A neutral Si vacancy (site 2 of 6) in SiGe (Cm) (36-atom cell) was studied in PBE, where its mean radial displacement of the defect's first coordination shell (positive outward) equals -0.597 angstrom and its largest host-atom relaxation distance equals 2.267 angstrom.
A neutral Pb-site vacancy in B1 lead sulfide (periodic cell with 32 atoms) was studied in PBE, where its mean radial displacement of the defect's first coordination shell (positive outward) equals 0.071 angstrom and its largest host-atom relaxation distance equals 0.078 angstrom.
Within PBEsol, a neutral B-site vacancy (site 3 of 5) in B₅NP₄ (Cm) (periodic cell with 30 atoms) is found to have a mean radial displacement of the defect's first coordination shell (positive outward) of 0.169 angstrom and a largest host-atom relaxation distance of 0.405 angstrom.
Within PBEsol, a neutral O vacancy in H4Pb2CuO4Cl2 (P4mm) (26-atom cell) is found to have a mean radial displacement of the defect's first coordination shell (positive outward) of -1.079 angstrom and a largest host-atom relaxation distance of 1.096 angstrom.